Simulation summary

crystal, system, method, remark, result
elementary reaction chain-C6* → CCCCC* + C* over Mo(321), chain-C6: a chain of bare carbon atoms, harmonic transition-state theory on RPBE//rev-vdW-DF2, -, "200 °C forward rate constant, log10(k/s⁻¹) 1.0; 300 °C forward rate constant, log10(k/s⁻¹) 3.1; 400 °C forward rate constant, log10(k/s⁻¹) 4.5; log10 of the reverse rate coefficient in s⁻¹ per surface site at 300 °C, for unit coverages of the reacting species 0.4"
reaction Ru(Me-amd)2(CO)2* + H* → Ru(Me-amd)(CO)2* + HMe-amd* on Ru(10-15), "HMe-amd: N,N'-dimethylacetamidine, Me-amd: N,N'-dimethylacetamidinate", harmonic transition-state theory on rev-vdW-DF2, "this method missed its lab check on barriers; a lower path, on which other bonds change too, may exist; only an estimate, as no saddle converged; further bonds break past the saddle", "common logarithm of the rate constant of the forward reaction in s⁻¹ per site, at 200 °C and unit coverages 1.3; common logarithm of the rate constant of the forward reaction in s⁻¹ per site, at 300 °C and unit coverages 3.5; common logarithm of the rate constant of the forward reaction in s⁻¹ per site, at 400 °C and unit coverages 5.1; log10 of the reverse rate coefficient in s⁻¹ per surface site at 300 °C, for unit coverages of the reacting species -7.1"